Within r2SCAN, NdHfGeTaO8 (C2, no. 5) is found to have a ΔEf of -3.12 eV per atom. Mo3Ge2N2 (P-6m2, no. 187) was studied in r2SCAN, where its ΔEf equals -0.15 eV per atom.